monoclinic SbSe<sub>2</sub> (C2/c, No. 15) by DFT (PBEsol) → calculated E<sub>g</sub>^dir 0.248 eV